Compound & Symmetry & System & Method & Closest platinum–tellurium distance, charge state 0 [angstrom] \\
\hline
2H-MoTe$_{2}$ & P6$_{3}$/mmc & platinum interstitial ($\mathrm{Pt_{i}}$) & HSE06 & 2.50 \\